Computed values

compound & theory & activation barrier from the adsorbed reactant [eV] & energy of the transition state relative to the gas-phase reactant [eV] \\
\hline
the reaction CH3CHO* → CH3CO* + H* on Ru(0001) & RPBE//rev-vdW-DF2 & 0.06 & -0.14 \\